Calculated properties

[PBE+D3] ordered In0.75Ga0.25N [P3m1], Pb-for-Ga substitution (Pb(Ga)), 1 out of 4 (remark: doubtful: it includes the strain energy of another functional's geometry): substitution energy = 2.34 eV